Calculations on Y3BiO2S4 [Cm] with r2SCAN meta-GGA yield an average distance from Bi to its 2 nearest neighbors of 2.407 Å and an average distance from Y to its 2 nearest neighbors of 2.248 Å.